According to CHGNet 0.3.0 (machine-learned potential), magnesium zirconium osmium carbide (MgZrOs2C4) (P4mm) has a volume of 12 Å³ per atom.
At the PBE0@PBE level, MgGe2O4 (Imma) shows a calculated band gap of 2.7 eV.